Q: What does PBEsol give for a Rh_Si center in beta-silicon nitride (in the q = +1 charge state) (remark: its small supercell probably lowers the symmetry)?
A: The nearest-neighbor Rh–N distance is 1.81 Å, the Rh–N stretching force constant for the nearest N atom is 24.5 eV/Å², the rhodium–nitrogen separation for the 2nd to 3rd closest neighbouring nitrogen atoms is 1.91 Å, the bond-stretching force constant between rhodium and each of its 2nd to 3rd closest nitrogen atoms is 15.4 eV/Å², the distance between Rh and its 4th closest N neighbour is 1.95 Å and the bond-stretching force constant k between Rh and its 4th closest N atom is 11.6 eV/Å².